First-principles data

Task: estimate the HSE06 hybrid DFT result for a missing O atom in Sr$_{3}$(BO$_{3}$)P in P6$_{3}$/mmc.
Answer: (2+/+) charge transition level above the VBM 0.61 eV, (2+/+) charge transition level below the CBM 2.30 eV, (+/0) charge transition level above the VBM 1.06 eV and donor ionization energy (+/0) 1.85 eV